Formula & Space group & System & Theory & Remark & Result \\
\hline
beta-Ga2O3 & - & Be-for-Ga substitution (Be_Ga), Ga tetrahedral site, q = -1, defect density 1e20 cm⁻³, without phonon–carrier scattering & PBEsol (partly with r2SCAN force constants) + T-matrix and Boltzmann transport & the same calculation in r2SCAN missed its lab check on dopants that give free carriers; the change in the bonds probably reaches beyond the atoms calculated; the longest shear waves are probably too slow & mean phonon-defect scattering rate τ⁻¹ at 1 THz from the mass perturbation VM alone 0.065 ns⁻¹ \\
wurtzite GaN & P63mc & Sc on Ga's site, neutral, 1e20 defects/cm³ & HSE06 (partly with r2SCAN force constants) + T-matrix and Boltzmann transport & the same calculation in r2SCAN missed its lab check; from a small supercell, whose images affect the defect strongly & mean phonon-defect scattering rate τ⁻¹ at 1 THz from the mass perturbation VM alone 0.0054 ns⁻¹; mean phonon-defect scattering rate τ⁻¹ at 1.5 THz from the mass perturbation VM alone 0.027 ns⁻¹; mean phonon-defect scattering rate τ⁻¹ at 2 THz from the mass perturbation VM alone 0.088 ns⁻¹; mean phonon-defect scattering rate τ⁻¹ at 3 THz from the mass perturbation VM alone 0.48 ns⁻¹; mean phonon-defect scattering rate τ⁻¹ at 4 THz from the mass perturbation VM alone 2.0 ns⁻¹; mean phonon-defect scattering rate τ⁻¹ at 6 THz from the mass perturbation VM alone 17 ns⁻¹ \\
zinc-blende GaP & F-43m & Mo on Ga's site, charge -1, no free-carrier scattering, 1e20 defects/cm³ & HSE06 (partly with r2SCAN force constants) + T-matrix and Boltzmann transport & the same calculation in r2SCAN missed its lab check on dopants that give free carriers; from a small supercell, whose images affect the defect strongly & mean phonon-defect scattering rate τ⁻¹ at 0.5 THz from the mass perturbation VM alone 0.0013 ns⁻¹; mean phonon-defect scattering rate τ⁻¹ at 1 THz from the mass perturbation VM alone 0.024 ns⁻¹; mean phonon-defect scattering rate τ⁻¹ at 1.5 THz from the mass perturbation VM alone 0.17 ns⁻¹; mean phonon-defect scattering rate τ⁻¹ at 2 THz from the mass perturbation VM alone 0.98 ns⁻¹; mean phonon-defect scattering rate τ⁻¹ at 3 THz from the mass perturbation VM alone 14 ns⁻¹ \\
C & Fd-3m & Ir on C's site, charge +1, no free-carrier scattering, 1e20 defects/cm³ & PBEsol (partly with r2SCAN force constants) + T-matrix and Boltzmann transport & the same calculation in r2SCAN missed its lab check on dopants that give free carriers; from a small supercell, whose images affect the defect strongly & mean phonon-defect scattering rate τ⁻¹ at 4 THz from the mass perturbation VM alone 35 ns⁻¹; mean phonon-defect scattering rate τ⁻¹ at 6 THz from the mass perturbation VM alone 1500 ns⁻¹; mean phonon-defect scattering rate τ⁻¹ at 8 THz from the mass perturbation VM alone 190 ns⁻¹; mean phonon-defect scattering rate τ⁻¹ at 12 THz from the mass perturbation VM alone 70 ns⁻¹; mean phonon-defect scattering rate τ⁻¹ at 16 THz from the mass perturbation VM alone 54 ns⁻¹; mean phonon-defect scattering rate τ⁻¹ at 24 THz from the mass perturbation VM alone 80 ns⁻¹ \\
alpha-Al2O3 & R-3c & Ba on Al's site, charge -1, Ba relaxed off the site, no free-carrier scattering, 1e20 defects/cm³ & PBEsol (partly with r2SCAN force constants) + T-matrix and Boltzmann transport & the same calculation in r2SCAN missed its lab check on dopants that give free carriers & mean phonon-defect scattering rate τ⁻¹ at 2 THz from the mass perturbation VM alone 2.0 ns⁻¹; mean phonon-defect scattering rate τ⁻¹ at 3 THz from the mass perturbation VM alone 22 ns⁻¹; mean phonon-defect scattering rate τ⁻¹ at 4 THz from the mass perturbation VM alone 260 ns⁻¹; mean phonon-defect scattering rate τ⁻¹ at 6 THz from the mass perturbation VM alone 100 ns⁻¹; mean phonon-defect scattering rate τ⁻¹ at 8 THz from the mass perturbation VM alone 70 ns⁻¹; mean phonon-defect scattering rate τ⁻¹ at 12 THz from the mass perturbation VM alone 39 ns⁻¹ \\
AlAs & - & Fe-for-Al substitution (Fe_Al), charge state -1, 4 unpaired electrons, free-carrier scattering neglected, defect concentration 1 × 10²⁰ cm⁻³ & r2SCAN + T-matrix and Boltzmann transport & this method missed its lab check on dopants that give free carriers; leaves out scattering by the defect's spin or reorientation & mean phonon-defect scattering rate τ⁻¹ at 0.5 THz from the mass perturbation VM alone 0.0024 ns⁻¹; mean phonon-defect scattering rate τ⁻¹ at 1 THz from the mass perturbation VM alone 0.044 ns⁻¹; mean phonon-defect scattering rate τ⁻¹ at 1.5 THz from the mass perturbation VM alone 0.31 ns⁻¹; mean phonon-defect scattering rate τ⁻¹ at 2 THz from the mass perturbation VM alone 1.7 ns⁻¹; mean phonon-defect scattering rate τ⁻¹ at 3 THz from the mass perturbation VM alone 13 ns⁻¹; mean phonon-defect scattering rate τ⁻¹ at 4 THz from the mass perturbation VM alone 7.6 ns⁻¹ \\
β-Si3N4 & P63/m & Ge on Si's site, charge -2, Ge relaxed off the site, like an interstitial beside a vacancy, no free-carrier scattering, 1e20 defects/cm³ & HSE06 (partly with r2SCAN force constants) + T-matrix and Boltzmann transport & the same calculation in r2SCAN missed its lab check on dopants that give free carriers; this method makes the pure crystal's conductivity far too high & mean phonon-defect scattering rate τ⁻¹ at 2 THz from the mass perturbation VM alone 0.37 ns⁻¹; mean phonon-defect scattering rate τ⁻¹ at 3 THz from the mass perturbation VM alone 3.0 ns⁻¹; mean phonon-defect scattering rate τ⁻¹ at 4 THz from the mass perturbation VM alone 9.1 ns⁻¹; mean phonon-defect scattering rate τ⁻¹ at 6 THz from the mass perturbation VM alone 85 ns⁻¹; mean phonon-defect scattering rate τ⁻¹ at 8 THz from the mass perturbation VM alone 75 ns⁻¹; mean phonon-defect scattering rate τ⁻¹ at 12 THz from the mass perturbation VM alone 50 ns⁻¹ \\
4H-SiC & P63mc & Na-for-Si substitution (Na_Si), 4H, Si(k) site, q = -3, defect concentration 1×10²⁰ cm⁻³, free-carrier scattering neglected & HSE06 (partly with r2SCAN force constants) + T-matrix and Boltzmann transport & the same calculation in r2SCAN missed its lab check on dopants that give free carriers; from a small supercell, whose images affect the defect strongly & mean phonon-defect scattering rate τ⁻¹ at 2 THz from the mass perturbation VM alone 0.0023 ns⁻¹; mean phonon-defect scattering rate τ⁻¹ at 3 THz from the mass perturbation VM alone 0.012 ns⁻¹; mean phonon-defect scattering rate τ⁻¹ at 4 THz from the mass perturbation VM alone 0.040 ns⁻¹; mean phonon-defect scattering rate τ⁻¹ at 6 THz from the mass perturbation VM alone 0.23 ns⁻¹; mean phonon-defect scattering rate τ⁻¹ at 8 THz from the mass perturbation VM alone 1.3 ns⁻¹; mean phonon-defect scattering rate τ⁻¹ at 12 THz from the mass perturbation VM alone 7.4 ns⁻¹ \\
zinc-blende GeSi & - & Fe-for-Ge substitution (Fe_Ge), ordered structure, charge state -1, 1 unpaired electron, free-carrier scattering neglected, defect concentration 1 × 10²⁰ cm⁻³ & HSE06 (partly with r2SCAN force constants) + T-matrix and Boltzmann transport & the same calculation in r2SCAN missed its lab check on dopants that give free carriers; leaves out scattering by the defect's spin or reorientation; rough, as its electronic state depends on the k-points; the real, disordered material conducts heat much less well & mean phonon-defect scattering rate τ⁻¹ at 0.5 THz from the mass perturbation VM alone 0.00050 ns⁻¹; mean phonon-defect scattering rate τ⁻¹ at 1 THz from the mass perturbation VM alone 0.0085 ns⁻¹; mean phonon-defect scattering rate τ⁻¹ at 1.5 THz from the mass perturbation VM alone 0.048 ns⁻¹; mean phonon-defect scattering rate τ⁻¹ at 2 THz from the mass perturbation VM alone 0.19 ns⁻¹; mean phonon-defect scattering rate τ⁻¹ at 3 THz from the mass perturbation VM alone 2.6 ns⁻¹; mean phonon-defect scattering rate τ⁻¹ at 4 THz from the mass perturbation VM alone 6.7 ns⁻¹ \\
monoclinic HfO2 & P21/c & Y on Hf's site, charge -1, no free-carrier scattering, 1e20 defects/cm³ & PBEsol (partly with r2SCAN force constants) + T-matrix and Boltzmann transport & the same calculation in r2SCAN missed its lab check on dopants that give free carriers; the host's anharmonic force constants fit less well than usual & mean phonon-defect scattering rate τ⁻¹ at 1.5 THz from the mass perturbation VM alone 0.30 ns⁻¹; mean phonon-defect scattering rate τ⁻¹ at 2 THz from the mass perturbation VM alone 1.0 ns⁻¹; mean phonon-defect scattering rate τ⁻¹ at 3 THz from the mass perturbation VM alone 6.5 ns⁻¹; mean phonon-defect scattering rate τ⁻¹ at 4 THz from the mass perturbation VM alone 26 ns⁻¹; mean phonon-defect scattering rate τ⁻¹ at 6 THz from the mass perturbation VM alone 41 ns⁻¹; mean phonon-defect scattering rate τ⁻¹ at 8 THz from the mass perturbation VM alone 47 ns⁻¹ \\
GaAs & - & La-for-Ga substitution (La_Ga), charge q = 0, with off-site relaxation of La, n_def = 1×10²⁰ cm⁻³ & PBEsol (partly with r2SCAN force constants) + T-matrix and Boltzmann transport & the same calculation in r2SCAN missed its lab check; from a small supercell, whose images affect the defect strongly & mean phonon-defect scattering rate τ⁻¹ at 0.5 THz from the mass perturbation VM alone 0.014 ns⁻¹; mean phonon-defect scattering rate τ⁻¹ at 1 THz from the mass perturbation VM alone 0.37 ns⁻¹; mean phonon-defect scattering rate τ⁻¹ at 1.5 THz from the mass perturbation VM alone 7.1 ns⁻¹; mean phonon-defect scattering rate τ⁻¹ at 2 THz from the mass perturbation VM alone 28 ns⁻¹; mean phonon-defect scattering rate τ⁻¹ at 3 THz from the mass perturbation VM alone 14 ns⁻¹; mean phonon-defect scattering rate τ⁻¹ at 4 THz from the mass perturbation VM alone 5.6 ns⁻¹ \\
Si & - & substitutional C dopant (C_Si), neutral charge state, defect density 1×10²⁰ cm⁻³ & HSE06 (partly with r2SCAN force constants) + T-matrix and Boltzmann transport & the same calculation in r2SCAN missed its lab check & mean phonon-defect scattering rate τ⁻¹ at 1 THz from the mass perturbation VM alone 0.0083 ns⁻¹; mean phonon-defect scattering rate τ⁻¹ at 1.5 THz from the mass perturbation VM alone 0.043 ns⁻¹; mean phonon-defect scattering rate τ⁻¹ at 2 THz from the mass perturbation VM alone 0.14 ns⁻¹; mean phonon-defect scattering rate τ⁻¹ at 3 THz from the mass perturbation VM alone 0.94 ns⁻¹; mean phonon-defect scattering rate τ⁻¹ at 4 THz from the mass perturbation VM alone 5.6 ns⁻¹; mean phonon-defect scattering rate τ⁻¹ at 6 THz from the mass perturbation VM alone 22 ns⁻¹ \\
InP & - & Sb-for-In substitution (Sb_In), neutral charge state, defect density 1×10²⁰ cm⁻³ & PBEsol (partly with r2SCAN force constants) + T-matrix and Boltzmann transport & the same calculation in r2SCAN missed its lab check; from a small supercell, whose images affect the defect strongly; the force constants are rough & mean phonon-defect scattering rate τ⁻¹ at 0.5 THz from the mass perturbation VM alone 0.00023 ns⁻¹; mean phonon-defect scattering rate τ⁻¹ at 1 THz from the mass perturbation VM alone 0.0059 ns⁻¹; mean phonon-defect scattering rate τ⁻¹ at 1.5 THz from the mass perturbation VM alone 0.098 ns⁻¹; mean phonon-defect scattering rate τ⁻¹ at 2 THz from the mass perturbation VM alone 0.43 ns⁻¹; mean phonon-defect scattering rate τ⁻¹ at 3 THz from the mass perturbation VM alone 0.046 ns⁻¹ \\
AlSb & - & Cu-for-Al substitution (Cu_Al), 1E20 defects/cc, defect charge -2, free-carrier scattering off & r2SCAN + T-matrix and Boltzmann transport & this method missed its lab check on dopants that give free carriers & mean phonon-defect scattering rate τ⁻¹ at 0.5 THz from the mass perturbation VM alone 0.0063 ns⁻¹; mean phonon-defect scattering rate τ⁻¹ at 1 THz from the mass perturbation VM alone 0.14 ns⁻¹; mean phonon-defect scattering rate τ⁻¹ at 1.5 THz from the mass perturbation VM alone 2.0 ns⁻¹; mean phonon-defect scattering rate τ⁻¹ at 2 THz from the mass perturbation VM alone 7.9 ns⁻¹; mean phonon-defect scattering rate τ⁻¹ at 3 THz from the mass perturbation VM alone 5.0 ns⁻¹ \\
cassiterite (SnO2) & - & Au-for-Sn substitution (Au_Sn), 1E20 defects/cc, defect charge +1, free-carrier scattering off & PBEsol (partly with r2SCAN force constants) + T-matrix and Boltzmann transport & the same calculation in r2SCAN missed its lab check on dopants that give free carriers & mean phonon-defect scattering rate τ⁻¹ at 1.5 THz from the mass perturbation VM alone 0.58 ns⁻¹; mean phonon-defect scattering rate τ⁻¹ at 2 THz from the mass perturbation VM alone 3.1 ns⁻¹; mean phonon-defect scattering rate τ⁻¹ at 3 THz from the mass perturbation VM alone 30 ns⁻¹; mean phonon-defect scattering rate τ⁻¹ at 4 THz from the mass perturbation VM alone 18 ns⁻¹; mean phonon-defect scattering rate τ⁻¹ at 6 THz from the mass perturbation VM alone 11 ns⁻¹; mean phonon-defect scattering rate τ⁻¹ at 8 THz from the mass perturbation VM alone 19 ns⁻¹ \\
wurtzite ZnO & P63mc & As on O's site, charge -1, no free-carrier scattering, 1e20 defects/cm³ & HSE06 (partly with r2SCAN force constants) + T-matrix and Boltzmann transport & the same calculation in r2SCAN missed its lab check on dopants that give free carriers & mean phonon-defect scattering rate τ⁻¹ at 1.5 THz from the mass perturbation VM alone 0.72 ns⁻¹; mean phonon-defect scattering rate τ⁻¹ at 2 THz from the mass perturbation VM alone 2.7 ns⁻¹; mean phonon-defect scattering rate τ⁻¹ at 3 THz from the mass perturbation VM alone 17 ns⁻¹; mean phonon-defect scattering rate τ⁻¹ at 4 THz from the mass perturbation VM alone 9.7 ns⁻¹ \\
AlN & - & Fe-for-Al substitution (Fe_Al), charge state -1, 4 unpaired electrons, free-carrier scattering neglected, defect concentration 1 × 10²⁰ cm⁻³ & r2SCAN + T-matrix and Boltzmann transport & this method missed its lab check on dopants that give free carriers; leaves out scattering by the defect's spin or reorientation & mean phonon-defect scattering rate τ⁻¹ at 2 THz from the mass perturbation VM alone 0.14 ns⁻¹; mean phonon-defect scattering rate τ⁻¹ at 3 THz from the mass perturbation VM alone 0.87 ns⁻¹; mean phonon-defect scattering rate τ⁻¹ at 4 THz from the mass perturbation VM alone 3.7 ns⁻¹; mean phonon-defect scattering rate τ⁻¹ at 6 THz from the mass perturbation VM alone 53 ns⁻¹; mean phonon-defect scattering rate τ⁻¹ at 8 THz from the mass perturbation VM alone 53 ns⁻¹; mean phonon-defect scattering rate τ⁻¹ at 12 THz from the mass perturbation VM alone 41 ns⁻¹ \\
Ge & - & substitutional C dopant (C_Ge), neutral charge state, defect density 1×10²⁰ cm⁻³ & PBEsol (partly with r2SCAN force constants) + T-matrix and Boltzmann transport & the same calculation in r2SCAN missed its lab check; the host's gap nearly or wholly closes in this functional; sensitive to a small gap between the defect's levels & mean phonon-defect scattering rate τ⁻¹ at 0.5 THz from the mass perturbation VM alone 0.0094 ns⁻¹; mean phonon-defect scattering rate τ⁻¹ at 1 THz from the mass perturbation VM alone 0.16 ns⁻¹; mean phonon-defect scattering rate τ⁻¹ at 1.5 THz from the mass perturbation VM alone 1.0 ns⁻¹; mean phonon-defect scattering rate τ⁻¹ at 2 THz from the mass perturbation VM alone 5.9 ns⁻¹; mean phonon-defect scattering rate τ⁻¹ at 3 THz from the mass perturbation VM alone 31 ns⁻¹; mean phonon-defect scattering rate τ⁻¹ at 4 THz from the mass perturbation VM alone 8.1 ns⁻¹ \\
zinc-blende BP & - & As-for-P substitution (As_P), neutral charge state, defect density 1×10²⁰ cm⁻³ & r2SCAN + T-matrix and Boltzmann transport & this method missed its lab check & mean phonon-defect scattering rate τ⁻¹ at 1.5 THz from the mass perturbation VM alone 0.075 ns⁻¹; mean phonon-defect scattering rate τ⁻¹ at 2 THz from the mass perturbation VM alone 0.26 ns⁻¹; mean phonon-defect scattering rate τ⁻¹ at 3 THz from the mass perturbation VM alone 1.7 ns⁻¹; mean phonon-defect scattering rate τ⁻¹ at 4 THz from the mass perturbation VM alone 8.6 ns⁻¹; mean phonon-defect scattering rate τ⁻¹ at 6 THz from the mass perturbation VM alone 170 ns⁻¹; mean phonon-defect scattering rate τ⁻¹ at 8 THz from the mass perturbation VM alone 85 ns⁻¹ \\
GaInZnO4 & R3m & Fe-for-In substitution (Fe_In), ordered configuration, +2 charge state, 3 unpaired spins, carrier scattering excluded, defect density 1e20 cm⁻³ & r2SCAN + T-matrix and Boltzmann transport & this method missed its lab check on dopants that give free carriers; leaves out scattering by the defect's spin or reorientation; the change in the bonds probably reaches beyond the atoms calculated; the real, disordered material conducts heat much less well & mean phonon-defect scattering rate τ⁻¹ at 0.5 THz from the mass perturbation VM alone 0.0040 ns⁻¹; mean phonon-defect scattering rate τ⁻¹ at 1 THz from the mass perturbation VM alone 0.059 ns⁻¹; mean phonon-defect scattering rate τ⁻¹ at 1.5 THz from the mass perturbation VM alone 0.31 ns⁻¹; mean phonon-defect scattering rate τ⁻¹ at 2 THz from the mass perturbation VM alone 0.76 ns⁻¹; mean phonon-defect scattering rate τ⁻¹ at 3 THz from the mass perturbation VM alone 11 ns⁻¹; mean phonon-defect scattering rate τ⁻¹ at 4 THz from the mass perturbation VM alone 15 ns⁻¹ \\
cubic BN & - & Sb-for-B substitution (Sb_B), neutral charge state, defect density 1×10²⁰ cm⁻³ & r2SCAN + T-matrix and Boltzmann transport & this method missed its lab check & mean phonon-defect scattering rate τ⁻¹ at 3 THz from the mass perturbation VM alone 2.8 ns⁻¹; mean phonon-defect scattering rate τ⁻¹ at 4 THz from the mass perturbation VM alone 15 ns⁻¹; mean phonon-defect scattering rate τ⁻¹ at 6 THz from the mass perturbation VM alone 660 ns⁻¹; mean phonon-defect scattering rate τ⁻¹ at 8 THz from the mass perturbation VM alone 250 ns⁻¹; mean phonon-defect scattering rate τ⁻¹ at 12 THz from the mass perturbation VM alone 66 ns⁻¹; mean phonon-defect scattering rate τ⁻¹ at 16 THz from the mass perturbation VM alone 57 ns⁻¹ \\
cubic BAs & F-43m & Ti-for-B substitution (Ti_B), charge-neutral, 1 unpaired spin, Ti relaxed off-center to an interstitial-like position next to a vacancy, 1 × 10²⁰ defects per cm³ & HSE06 (partly with r2SCAN force constants) + T-matrix and Boltzmann transport & the same calculation in r2SCAN missed its lab check; leaves out scattering by the defect's spin or reorientation; rough, as its electronic state depends on the k-points & mean phonon-defect scattering rate τ⁻¹ at 1.5 THz from the mass perturbation VM alone 0.056 ns⁻¹; mean phonon-defect scattering rate τ⁻¹ at 2 THz from the mass perturbation VM alone 0.20 ns⁻¹; mean phonon-defect scattering rate τ⁻¹ at 3 THz from the mass perturbation VM alone 1.4 ns⁻¹; mean phonon-defect scattering rate τ⁻¹ at 4 THz from the mass perturbation VM alone 9.2 ns⁻¹; mean phonon-defect scattering rate τ⁻¹ at 6 THz from the mass perturbation VM alone 13 ns⁻¹; mean phonon-defect scattering rate τ⁻¹ at 8 THz from the mass perturbation VM alone 4.7 ns⁻¹ \\
MgO & Fm-3m & P on O's site, charge -1, no free-carrier scattering, 1e20 defects/cm³ & PBEsol (partly with r2SCAN force constants) + T-matrix and Boltzmann transport & the same calculation in r2SCAN missed its lab check on dopants that give free carriers & mean phonon-defect scattering rate τ⁻¹ at 2 THz from the mass perturbation VM alone 0.037 ns⁻¹; mean phonon-defect scattering rate τ⁻¹ at 3 THz from the mass perturbation VM alone 0.20 ns⁻¹; mean phonon-defect scattering rate τ⁻¹ at 4 THz from the mass perturbation VM alone 0.67 ns⁻¹; mean phonon-defect scattering rate τ⁻¹ at 6 THz from the mass perturbation VM alone 4.4 ns⁻¹; mean phonon-defect scattering rate τ⁻¹ at 8 THz from the mass perturbation VM alone 10 ns⁻¹; mean phonon-defect scattering rate τ⁻¹ at 12 THz from the mass perturbation VM alone 20 ns⁻¹ \\
CdTe & - & Zn-for-Cd substitution (Zn_Cd), neutral charge state, defect density 1×10²⁰ cm⁻³ & PBEsol (partly with r2SCAN force constants) + T-matrix and Boltzmann transport & the same calculation in r2SCAN missed its lab check; a lower structure may have been missed; this charge state may not be the stable one & mean phonon-defect scattering rate τ⁻¹ at 0.5 THz from the mass perturbation VM alone 0.035 ns⁻¹; mean phonon-defect scattering rate τ⁻¹ at 1 THz from the mass perturbation VM alone 2.8 ns⁻¹; mean phonon-defect scattering rate τ⁻¹ at 1.5 THz from the mass perturbation VM alone 13 ns⁻¹ \\
cubic AlP & - & Sb-for-Al substitution (Sb_Al), neutral charge state, defect density 1×10²⁰ cm⁻³ & r2SCAN + T-matrix and Boltzmann transport & this method missed its lab check & mean phonon-defect scattering rate τ⁻¹ at 1 THz from the mass perturbation VM alone 0.52 ns⁻¹; mean phonon-defect scattering rate τ⁻¹ at 1.5 THz from the mass perturbation VM alone 4.0 ns⁻¹; mean phonon-defect scattering rate τ⁻¹ at 2 THz from the mass perturbation VM alone 28 ns⁻¹; mean phonon-defect scattering rate τ⁻¹ at 3 THz from the mass perturbation VM alone 220 ns⁻¹; mean phonon-defect scattering rate τ⁻¹ at 4 THz from the mass perturbation VM alone 73 ns⁻¹; mean phonon-defect scattering rate τ⁻¹ at 6 THz from the mass perturbation VM alone 58 ns⁻¹ \\
wurtzite BeO & - & Cl-for-O substitution (Cl_O), 1E20 defects/cc, defect charge +1, free-carrier scattering off & r2SCAN + T-matrix and Boltzmann transport & this method missed its lab check on dopants that give free carriers & mean phonon-defect scattering rate τ⁻¹ at 3 THz from the mass perturbation VM alone 0.26 ns⁻¹; mean phonon-defect scattering rate τ⁻¹ at 4 THz from the mass perturbation VM alone 0.92 ns⁻¹; mean phonon-defect scattering rate τ⁻¹ at 6 THz from the mass perturbation VM alone 7.3 ns⁻¹; mean phonon-defect scattering rate τ⁻¹ at 8 THz from the mass perturbation VM alone 45 ns⁻¹; mean phonon-defect scattering rate τ⁻¹ at 12 THz from the mass perturbation VM alone 47 ns⁻¹; mean phonon-defect scattering rate τ⁻¹ at 16 THz from the mass perturbation VM alone 55 ns⁻¹ \\
c-In2O3 & - & S-for-O substitution (S_O), neutral charge state, defect density 1×10²⁰ cm⁻³ & PBEsol (partly with r2SCAN force constants) + T-matrix and Boltzmann transport & the same calculation in r2SCAN missed its lab check & mean phonon-defect scattering rate τ⁻¹ at 0.5 THz from the mass perturbation VM alone 0.00033 ns⁻¹; mean phonon-defect scattering rate τ⁻¹ at 1 THz from the mass perturbation VM alone 0.0051 ns⁻¹; mean phonon-defect scattering rate τ⁻¹ at 1.5 THz from the mass perturbation VM alone 0.026 ns⁻¹; mean phonon-defect scattering rate τ⁻¹ at 2 THz from the mass perturbation VM alone 0.084 ns⁻¹; mean phonon-defect scattering rate τ⁻¹ at 3 THz from the mass perturbation VM alone 0.28 ns⁻¹; mean phonon-defect scattering rate τ⁻¹ at 4 THz from the mass perturbation VM alone 0.38 ns⁻¹ \\
InN & - & F-for-N substitution (F_N), 1E20 defects/cc, defect charge +2, free-carrier scattering off & r2SCAN + T-matrix and Boltzmann transport & this method missed its lab check on dopants that give free carriers & mean phonon-defect scattering rate τ⁻¹ at 0.5 THz from the mass perturbation VM alone 3.8e-05 ns⁻¹; mean phonon-defect scattering rate τ⁻¹ at 1 THz from the mass perturbation VM alone 0.00059 ns⁻¹; mean phonon-defect scattering rate τ⁻¹ at 1.5 THz from the mass perturbation VM alone 0.0029 ns⁻¹; mean phonon-defect scattering rate τ⁻¹ at 2 THz from the mass perturbation VM alone 0.0098 ns⁻¹; mean phonon-defect scattering rate τ⁻¹ at 3 THz from the mass perturbation VM alone 0.063 ns⁻¹; mean phonon-defect scattering rate τ⁻¹ at 4 THz from the mass perturbation VM alone 0.043 ns⁻¹ \\